Computed values

* SbAsSeS2 in P2_1, vacant sulfur site: the study of a defect in HSE06 (with r2SCAN+rVV10's lattice and size correction) depth of the deepest anion vacancy level from the nearest band edge (HSE06) 0.64 eV
* SrCuN in Pnma, vacant nitrogen site: a hydrogen-like model (on r2SCAN's band mass) (remark: a hydrogen-like estimate) depth of the deepest anion vacancy level from the nearest band edge (HSE06) 0.02 eV, donor level below the CBM (HSE06) 0.02 eV
* Cu2CdGe3S8 in R-3m, vacant sulfur site: a hydrogen-like model (on r2SCAN's band mass) (remark: a hydrogen-like estimate) depth of the deepest anion vacancy level from the nearest band edge (HSE06) 0.04 eV, donor level below the CBM (HSE06) 0.01 eV
* Ca3CdO4 in Cmmm, vacant oxygen site: the study of a defect in HSE06 (with r2SCAN+rVV10's lattice and size correction) depth of the deepest anion vacancy level from the nearest band edge (HSE06) 2.10 eV, donor level below the CBM (HSE06) 1.63 eV
* BaTiTeO6 in Pnma, vacant oxygen site: the study of a defect in HSE06 (with r2SCAN's lattice and size correction) depth of the deepest anion vacancy level from the nearest band edge (HSE06) 1.72 eV, donor level below the CBM (HSE06) 1.73 eV